compound, symmetry, case, method, remark, result
SiSn, P3m1, "Al substituting for Si (site 2 of 3), 16.7% Al", RPBE, -, calculated ε(lowest unoccupied) − ε(highest occupied) 0.000 eV
SnGe7, "Pmm2, no. 25", "neutral tin on the germanium site (site 3 of 7), 32-atom cell", DFT-PBE, -, average nearest-neighbor outward relaxation at the defect site 0.109 Å; displacement d_max of the most displaced host atom 0.128 Å
La3Ag4Sn4, "C2/m, no. 12", "barium incorporated on the lanthanum sublattice (6-fold site), 1 in 9", DFT-r2SCAN, doubtful: it includes the strain energy of another functional's geometry, substitutional energy 0.80 eV
rutile germanium dioxide, -, "(110) facet, 6.3 Å film", DFT-PBEsol, -, conduction band minimum below the vacuum level 6.19 eV